DFT results

GaNiTi2 [P4/mmm] | MACE-MPA-0 (machine-learned potential) | arithmetic mean of the Voigt and Reuss shear moduli: 49.03 GPa | Hill-averaged Young's modulus: 130.7 GPa | C11: 171.5 GPa | C12: 94.35 GPa | C13: 117.2 GPa | C33: 179.5 GPa
Ti3W5 [Pmm2] | PET-OMAD-S (machine-learned potential) | arithmetic mean of the Voigt and Reuss shear moduli: 81.38 GPa | Hill-averaged Young's modulus: 217.3 GPa | νH: 0.335 | longitudinal sound speed in the polycrystalline material: 4.854 km s⁻¹ | aggregate shear-wave velocity VS: 2.419 km s⁻¹ | elastic Debye temperature θD: 321.6 K
Cu3GaS4 [I-42m] | MACE-MPA-0 (machine-learned potential) | arithmetic mean of the Voigt and Reuss shear moduli: 26.11 GPa | Hill-averaged Young's modulus: 69.96 GPa | C11: 91.45 GPa | C12: 63.54 GPa | C13: 63.32 GPa | C33: 91.66 GPa
AsC2SbY4 [P-6m2] | PET-OMat-S (machine-learned potential) | arithmetic mean of the Voigt and Reuss shear moduli: 40.68 GPa | Hill-averaged Young's modulus: 105.2 GPa | C11: 130.9 GPa | C12: 67.80 GPa | C13: 53.15 GPa | C33: 155.6 GPa
Cu2LaY [P4/mmm] | PET-OMat-S (machine-learned potential) | arithmetic mean of the Voigt and Reuss shear moduli: 24.08 GPa | Hill-averaged Young's modulus: 63.87 GPa | C11: 86.43 GPa | C12: 47.05 GPa | C13: 46.58 GPa | C33: 98.70 GPa
MoTaW6 [P4/mmm] | DFT (PBEsol) | arithmetic mean of the Voigt and Reuss shear moduli: 145.8 GPa | Hill-averaged Young's modulus: 377.2 GPa | C11: 494.6 GPa | C12: 227.6 GPa | C13: 191.8 GPa | C33: 531.7 GPa
GaNaO4Pb [I-4] | DFT-LDA (remark: doubtful: it relaxed to a cell whose proportions differ from the given one's by over 8%) | arithmetic mean of the Voigt and Reuss shear moduli: 8.86 GPa | Hill-averaged Young's modulus: 24.58 GPa | C11: 89.06 GPa | C12: 34.47 GPa | C13: 27.54 GPa | C33: 30.03 GPa
titania(B) | DFT (PBEsol) | arithmetic mean of the Voigt and Reuss shear moduli: 64.10 GPa | Hill-averaged Young's modulus: 173.2 GPa | νH: 0.351 | longitudinal sound speed in the polycrystalline material: 8.658 km s⁻¹ | aggregate shear-wave velocity VS: 4.144 km s⁻¹; vs experiment: TiO2 (phase not stated): Young's modulus 290 GPa (ceramic); TiO2 (rutile, P42/mnm): shear modulus 112.44 GPa (single crystal, 298 K, Hill average from single-crystal constants, ultrasonic pulse), Poisson's ratio 0.29 (isotropic polycrystalline average), longitudinal speed of sound 9.2 km/s (single crystal, 298 K, Hill average from single-crystal constants, Brillouin scattering), transverse speed of sound 5.137 km/s (single crystal, 298 K, Hill average from single-crystal constants, ultrasonic pulse)
Cu7Rh [Fm-3m] | PET-OMat-S (machine-learned potential) | arithmetic mean of the Voigt and Reuss shear moduli: 52.89 GPa | Hill-averaged Young's modulus: 142.4 GPa | C11: 189.3 GPa | C12: 137.5 GPa | C44: 85.03 GPa | νH: 0.347
Hg2Se3TeZn2 [Pm] | DFT (PBEsol) | arithmetic mean of the Voigt and Reuss shear moduli: 18.42 GPa | Hill-averaged Young's modulus: 49.52 GPa | νH: 0.344 | longitudinal sound speed in the polycrystalline material: 3.343 km s⁻¹ | aggregate shear-wave velocity VS: 1.630 km s⁻¹ | elastic Debye temperature θD: 182.1 K
Al2FeMn [Fm-3m] | PET-OMat-S (machine-learned potential) | arithmetic mean of the Voigt and Reuss shear moduli: 47.15 GPa | Hill-averaged Young's modulus: 128.2 GPa | C11: 163.2 GPa | C12: 146.8 GPa | C44: 120.8 GPa | νH: 0.360
AlInS2 [C2/c] | r2SCAN meta-GGA | arithmetic mean of the Voigt and Reuss shear moduli: 10.73 GPa | Hill-averaged Young's modulus: 27.70 GPa | νH: 0.291 | longitudinal sound speed in the polycrystalline material: 3.249 km s⁻¹ | aggregate shear-wave velocity VS: 1.764 km s⁻¹